First-principles data

C$_9$H$_{22}$ClNO$_6$ (P$\bar{1}$) was studied in r²SCAN+rVV10, where its hole mass m$_h$ at 4 degrees from [01$\bar{1}$] equals 12 m0.

Within r²SCAN+rVV10, Rb2NpI5Cl (I4mm) is found to have a basal-plane hole effective mass of 2.6 m0 and a hole effective mass along c of 1.7 m0.

Within r2SCAN, Ca$_6$N$_3$IF$_2$ (P$\bar{3}$m1) is found to have a basal-plane hole effective mass of 0.74 m0.

Within r2SCAN, BaV2O6 (P-31m) is found to have a basal-plane hole effective mass of 1.1 m0 and a hole effective mass along c of 1.4 m0.